Within PET-OMAD-S (machine-learned potential), calcium selenate [I4_1/amd, #141] (remark: without LO-TO splitting) is found to have a highest zone-center phonon of 870 cm-1.

HfAlSe [P4/nmm, #129] was studied in r²SCAN (remark: without LO-TO splitting), where its highest zone-center phonon equals 400 cm-1.